When monoclinic BiMgS2Br [C2/m] is calculated with DFT-r2SCAN, the quadrupole coupling size (Br) is 75.1 MHz and the highest NQR line (Br) is 37.9 MHz.